Simulation summary

Formula	Space group	Case	Theory	Result
RhWO4	Cmmm, orthorhombic	temperature: 300	Boltzmann equation in r²SCAN+U	mean width of the phonons, as a share of their frequency, at 300 K by the Boltzmann equation in r2SCAN+U 0.81 %; share of the lattice thermal conductivity that is tunnelling between modes at 300 K by the Boltzmann equation in r2SCAN+U 0.38 %
Mg3Ni2Mn3O8	R-3m, rhombohedral	temperature: 300	Boltzmann equation in r²SCAN+U	mean width of the phonons, as a share of their frequency, at 300 K by the Boltzmann equation in r2SCAN+U 2.08 %; share of the lattice thermal conductivity that is tunnelling between modes at 300 K by the Boltzmann equation in r2SCAN+U 6.41 %
Cu2PdO3	C2/c, monoclinic	temperature: 300	Boltzmann equation in r²SCAN+U	mean width of the phonons, as a share of their frequency, at 300 K by the Boltzmann equation in r2SCAN+U 0.58 %; share of the lattice thermal conductivity that is tunnelling between modes at 300 K by the Boltzmann equation in r2SCAN+U 0.61 %
copper monoxide	P4_2/m, tetragonal	temperature: 300	Boltzmann equation in r²SCAN+U	mean width of the phonons, as a share of their frequency, at 300 K by the Boltzmann equation in r2SCAN+U 0.92 %; share of the lattice thermal conductivity that is tunnelling between modes at 300 K by the Boltzmann equation in r2SCAN+U 1.60 %
RbCu3O2	P-3m1, trigonal	temperature: 300	Boltzmann equation in r²SCAN+U	mean width of the phonons, as a share of their frequency, at 300 K by the Boltzmann equation in r2SCAN+U 8.30 %
dimolybdenum trioxide	R-3c, rhombohedral	temperature: 300	Boltzmann equation in r²SCAN+U	mean width of the phonons, as a share of their frequency, at 300 K by the Boltzmann equation in r2SCAN+U 0.80 %; share of the lattice thermal conductivity that is tunnelling between modes at 300 K by the Boltzmann equation in r2SCAN+U 0.76 %
WMo(BO3)2	R-3, rhombohedral	temperature: 300	Boltzmann equation in r²SCAN+U	mean width of the phonons, as a share of their frequency, at 300 K by the Boltzmann equation in r2SCAN+U 0.60 %; share of the lattice thermal conductivity that is tunnelling between modes at 300 K by the Boltzmann equation in r2SCAN+U 1.00 %
CuCrO2	R-3m	temperature: 300	Boltzmann equation in r²SCAN+U	mean width of the phonons, as a share of their frequency, at 300 K by the Boltzmann equation in r2SCAN+U 0.93 %; share of the lattice thermal conductivity that is tunnelling between modes at 300 K by the Boltzmann equation in r2SCAN+U 0.22 %
AlMoO3	R3m, rhombohedral	temperature: 300	Boltzmann equation in r²SCAN+U	mean width of the phonons, as a share of their frequency, at 300 K by the Boltzmann equation in r2SCAN+U 0.53 %; share of the lattice thermal conductivity that is tunnelling between modes at 300 K by the Boltzmann equation in r2SCAN+U 0.42 %
dicopper sulfate	Fddd, orthorhombic	temperature: 300	Boltzmann equation in r²SCAN+U	mean width of the phonons, as a share of their frequency, at 300 K by the Boltzmann equation in r2SCAN+U 18.27 %
Mg4VO5	R-3m, rhombohedral	temperature: 300	Boltzmann equation in r²SCAN+U	mean width of the phonons, as a share of their frequency, at 300 K by the Boltzmann equation in r2SCAN+U 0.69 %; share of the lattice thermal conductivity that is tunnelling between modes at 300 K by the Boltzmann equation in r2SCAN+U 1.82 %
Cu2Pd3O5	Cccm, orthorhombic	temperature: 300	Boltzmann equation in r²SCAN+U	mean width of the phonons, as a share of their frequency, at 300 K by the Boltzmann equation in r2SCAN+U 0.50 %; share of the lattice thermal conductivity that is tunnelling between modes at 300 K by the Boltzmann equation in r2SCAN+U 2.00 %
Ni2PtO4	Cmmm	temperature: 300	Boltzmann equation in r²SCAN+U	mean width of the phonons, as a share of their frequency, at 300 K by the Boltzmann equation in r2SCAN+U 2.31 %; share of the lattice thermal conductivity that is tunnelling between modes at 300 K by the Boltzmann equation in r2SCAN+U 1.12 %
MnAlAsO6	P312, trigonal	temperature: 300	Boltzmann equation in r²SCAN+U	mean width of the phonons, as a share of their frequency, at 300 K by the Boltzmann equation in r2SCAN+U 0.85 %; share of the lattice thermal conductivity that is tunnelling between modes at 300 K by the Boltzmann equation in r2SCAN+U 1.26 %
MnTi3Cl8	P-3m1, trigonal	temperature: 300	Boltzmann equation in r²SCAN+U+rVV10	mean width of the phonons, as a share of their frequency, at 300 K by the Boltzmann equation in r2SCAN+U 2.00 %; share of the lattice thermal conductivity that is tunnelling between modes at 300 K by the Boltzmann equation in r2SCAN+U 2.00 %
RhIr2V3O12	Imm2, orthorhombic	temperature: 300, grain: 50	Boltzmann equation in r²SCAN+U	mean width of the phonons, as a share of their frequency, at 300 K by the Boltzmann equation in r2SCAN+U 0.73 %
Cu6SnO8	Fm-3m, cubic	temperature: 300, grain: 50	Boltzmann equation in r²SCAN+U	mean width of the phonons, as a share of their frequency, at 300 K by the Boltzmann equation in r2SCAN+U 1.28 %; share of the lattice thermal conductivity that is tunnelling between modes at 300 K by the Boltzmann equation in r2SCAN+U 2.50 %
TiV2Cl6	P-31m	temperature: 300, grain: 20	Boltzmann equation in r²SCAN+U+rVV10	mean width of the phonons, as a share of their frequency, at 300 K by the Boltzmann equation in r2SCAN+U 0.96 %; share of the lattice thermal conductivity that is tunnelling between modes at 300 K by the Boltzmann equation in r2SCAN+U 2.07 %
MoBO4	I4_1/amd, tetragonal	temperature: 300	Boltzmann equation in r²SCAN+U	mean width of the phonons, as a share of their frequency, at 300 K by the Boltzmann equation in r2SCAN+U 0.62 %; share of the lattice thermal conductivity that is tunnelling between modes at 300 K by the Boltzmann equation in r2SCAN+U 1.05 %
Cs3NiO3	P-1, triclinic	temperature: 300	Boltzmann equation in r²SCAN+U	mean width of the phonons, as a share of their frequency, at 300 K by the Boltzmann equation in r2SCAN+U 7.61 %; share of the lattice thermal conductivity that is tunnelling between modes at 300 K by the Boltzmann equation in r2SCAN+U 37.18 %
NiHfO3	R3c, rhombohedral	temperature: 300	Boltzmann equation in r²SCAN+U	mean width of the phonons, as a share of their frequency, at 300 K by the Boltzmann equation in r2SCAN+U 1.70 %; share of the lattice thermal conductivity that is tunnelling between modes at 300 K by the Boltzmann equation in r2SCAN+U 2.00 %
Cs2MnO4	Pnma	temperature: 300	Boltzmann equation in r²SCAN+U	mean width of the phonons, as a share of their frequency, at 300 K by the Boltzmann equation in r2SCAN+U 37.6 %
PtVO4	I41md	temperature: 300	Boltzmann equation in r²SCAN+U	mean width of the phonons, as a share of their frequency, at 300 K by the Boltzmann equation in r2SCAN+U 0.95 %; share of the lattice thermal conductivity that is tunnelling between modes at 300 K by the Boltzmann equation in r2SCAN+U 1.76 %
nickel(II) stannate	R3c, rhombohedral	temperature: 300	Boltzmann equation in r²SCAN+U	mean width of the phonons, as a share of their frequency, at 300 K by the Boltzmann equation in r2SCAN+U 1.19 %; share of the lattice thermal conductivity that is tunnelling between modes at 300 K by the Boltzmann equation in r2SCAN+U 1.31 %
Na6NiO4	Cc, monoclinic	temperature: 300	Boltzmann equation in r²SCAN+U	mean width of the phonons, as a share of their frequency, at 300 K by the Boltzmann equation in r2SCAN+U 13.2 %
Tl3Cu2V2O8	P-1, triclinic	temperature: 300	Boltzmann equation in r²SCAN+U	mean width of the phonons, as a share of their frequency, at 300 K by the Boltzmann equation in r2SCAN+U 18.9 %
K3Ni2O4	Cmcm, orthorhombic	temperature: 300	Boltzmann equation in r²SCAN+U	mean width of the phonons, as a share of their frequency, at 300 K by the Boltzmann equation in r2SCAN+U 2.63 %; share of the lattice thermal conductivity that is tunnelling between modes at 300 K by the Boltzmann equation in r2SCAN+U 12.89 %
Mg4NiO5	I4/mmm, tetragonal	temperature: 300	Boltzmann equation in r²SCAN+U	mean width of the phonons, as a share of their frequency, at 300 K by the Boltzmann equation in r2SCAN+U 0.90 %; share of the lattice thermal conductivity that is tunnelling between modes at 300 K by the Boltzmann equation in r2SCAN+U 2.00 %
spinel silver orthomolybdate	-	temperature: 300	Boltzmann equation in r²SCAN+U	mean width of the phonons, as a share of their frequency, at 300 K by the Boltzmann equation in r2SCAN+U 15.63 %
CuHg3O4	P-4, tetragonal	temperature: 300	Boltzmann equation in r²SCAN+U	mean width of the phonons, as a share of their frequency, at 300 K by the Boltzmann equation in r2SCAN+U 2.80 %; share of the lattice thermal conductivity that is tunnelling between modes at 300 K by the Boltzmann equation in r2SCAN+U 21.00 %
Mg3VO4	Cmmm, orthorhombic	temperature: 300, grain: 20	Boltzmann equation in r²SCAN+U	mean width of the phonons, as a share of their frequency, at 300 K by the Boltzmann equation in r2SCAN+U 0.68 %; share of the lattice thermal conductivity that is tunnelling between modes at 300 K by the Boltzmann equation in r2SCAN+U 1.40 %
CdNiPtO4	P4_122, tetragonal	temperature: 300, grain: 50	Boltzmann equation in r²SCAN+U	mean width of the phonons, as a share of their frequency, at 300 K by the Boltzmann equation in r2SCAN+U 0.94 %; share of the lattice thermal conductivity that is tunnelling between modes at 300 K by the Boltzmann equation in r2SCAN+U 1.86 %